Calculated properties

Crystal; Symmetry; Method; Bulk modulus [GPa]
NbTiGe; P-62m, No. 189; GGA-PBEsol; 173
Ta3Au; P4/mmm, No. 123; r²SCAN; 208
In4AuAs5; Imm2; MACE-MPA-0 (machine-learned potential); 54
RbScTe2; P6_3/mmc, No. 194; DFT-LDA; 37
Al5PAs4; I-4m2; GGA-PBEsol; 75
LiHfNO; P-6m2, No. 187; DFT-LDA; 190
CoSnSi; F-43m, No. 216; MACE-MPA-0 (machine-learned potential); 136
SrGa3Al4; P4/mmm, No. 123; PET-OMat-S (machine-learned potential); 56